Zn4AuPdLa2 in Amm2 by DFT-r2SCAN => Drude plasma frequency 3.73 eV, rms Fermi velocity ⟨v_F²⟩^(1/2) 4.62 ×10⁵ m/s, ρ0λ product 17.4 ×10⁻¹⁶ Ω m², lowest free-carrier plasma energy 3.11 eV, maximum plasma frequency 4.23 eV, best-axis ρλ 14.5 ×10⁻¹⁶ Ω m²
SnIrMg in P4/nmm by DFT-r2SCAN => V/N 19.5 Å³/atom
Pd2SrSbAs in I4/mmm by DFT-r2SCAN => avg. Bader vol. (Sr) 19.0 Å3, avg. Bader vol. (Pd) 21.5 Å3, avg. Bader vol. (Sb) 26.5 Å3, avg. Bader vol. (As) 20.9 Å3
L21 InAu2Th by DFT-r2SCAN => mean atoms-in-molecules (AIM) charge on Th 1.95 e, mean atoms-in-molecules (AIM) charge on Au -1.11 e, mean atoms-in-molecules (AIM) charge on In 0.27 e
WFe3Pd12 in P4/mmm by DFT-r2SCAN => EFG tensor eigenvalue Vzz for W 2.32 ×10²¹ V/m², W quadrupolar asymmetry parameter ηQ 0.27
Hf3CBi in Cmcm by DFT-r2SCAN => E_f -0.58 eV atom⁻¹
Pd2O3 in C2/m by DFT-HSE06 => computed min. direct gap 0.67 eV
anticotunnite Mg2Ge by DFT-HSE06 => computed Eg 0.00 eV [measured: Mg2Ge (CaF2 type, Fm-3m): band gap = 0.57 eV (indirect, optical)]
GaCo5 in C2/m by DFT-r2SCAN => modulus of elasticity in shear 76.6 GPa, elastic modulus 202 GPa, Poisson ratio (ν) 0.32, theoretical density 8.93 g/cm³, bulk modulus 189 GPa, universal anisotropy index A^U 3.3
ordered Sr1.5Ca1.5Ag2 in Amm2 by DFT-r2SCAN => Drude plasma frequency 3.02 eV, rms Fermi velocity ⟨v_F²⟩^(1/2) 3.76 ×10⁵ m/s, ρ0λ product 22.3 ×10⁻¹⁶ Ω m², lowest free-carrier plasma energy 2.89 eV, maximum plasma frequency 3.17 eV, best-axis ρλ 21.6 ×10⁻¹⁶ Ω m²
Pd3YLa in Cmcm by DFT-r2SCAN => imaginary dielectric function ε2 (interband only) at 3 eV 14, imaginary dielectric function ε2 (interband only) at 5 eV 6.4
Sr2ZrTe4 in Pbam by r2SCAN+SOC => valence-band spin splitting Δv 0.00 meV, spin-splitting parameter α of the valence band 0.00 eV Å, CB spin splitting 0.00 meV, conduction-band spin-splitting coefficient α 0.00 eV Å